Calculated properties

| formula | case | method | remark | vibrational frequency in the harmonic approximation [cm⁻¹] |
|---|---|---|---|---|
| amorphous SiO2 with 4.1 OH per nm² | band of the bend of OH bonded to Si (mixed with the motion of the slab's own bonds; the 3rd highest in wavenumber of 3 such; one mode per cell) at the reacting site before the step O-H* + Si(nPr)(OMe)3 → O-Si(nPr)(OMe)2* + MeOH, 1.5 nm² cell | r2SCAN+rVV10 | such values missed their lab check in r2SCAN+rVV10; one small patch, and a learned potential made the glass; less sure, as it couples to atoms that were held | 830 |